Calculated properties

Compound  Symmetry  System  Functional  Remark  Result  measured
MgZnHgTe3  Imm2  +1% biaxial strain in the (001) plane  PBEsol  -  hole mass (harmonic mean over directions) 0.178 m_e; energy relative to the unstrained cell 0.806 meV/atom; mean in-plane stress, positive in tension 0.434 GPa  -
selenium  Pmma  -  PBE  doubtful  mean distance to the nearest neighbour 2.637 Å; lattice constant c 4.383 Å  -
WTiS3Se  P3m1  -  LDA  -  density of states within about 0.2 eV of the Fermi level 0.281 states/eV per atom  -
gallium nitride  -  two-dimensional crystal  MS2  -  mean in-plane Young's modulus of the sheet 120.2 N/m  -
monoclinic hafnium oxide  P2_1/c  +2% biaxial strain in the (001) plane  PBE  -  mean in-plane stress, positive in tension 7.664 GPa  -
Ge2SiN4  P2_1/m  +1.6% biaxial strain in the (001) plane  PBEsol  -  calculated band gap 2.87 eV  -
Pb3S2Se  P-3m1  +0.8% biaxial strain in the (0001) plane  LDA  -  lattice constant a 4.217 Å; lattice constant c 10.15 Å; density 8.119 g/cm³; mean distance to the nearest neighbour 2.952 Å; shortest distance from S to its first shell of neighbours 2.939 Å; longest distance from S to its first shell of neighbours 2.941 Å  -
BaSrCuO3  Imm2  -  SevenNet-l3i5 (machine-learned potential)  -  energy of formation -2.00 eV per atom  -
Hf3SSe5  P3m1  -  LDA  doubtful: the gap is so narrow that the bands may be inverted  mean electron mass 0.41 electron masses  -
PbCuAg2  Pmn2_1  on the lattice of Ag2CuSn  r2SCAN  -  mean distance to the nearest neighbour 2.787 Å; mean distance from the Pb site to its 12 nearest neighbours 2.923 Å  -
ordered Si0.5Sn0.5  Fm-3m  -  PBE  -  density of states within about 0.2 eV of the Fermi level 0.546 states/eV per atom; mean Fermi velocity 12.95 10⁵ m/s; energy relative to the Cm structure 193.7 meV/atom  -
CdSiO3  C2/m  -  MACE-MPA-0+D3(BJ) (machine-learned potential)  -  energy of formation -2.22 eV per atom  CdSiO3 (phase not stated): formation enthalpy = -283.9 kcal/mol (298 K)